First-principles data

compound  symmetry  theory  remark  energy of mixing from SnBi4S7 and SnAs4S7 in the Cm structure [meV/atom]
SnBi3AsS7  No. 8  PET-MAD-S 1.6 (machine-learned potential)  doubtful: the cell and its end members may not have kept one structure  12.39
SnBi2As2S7  No. 8  LC-ωPBE  doubtful: it includes the strain energy of another functional's geometry  196.8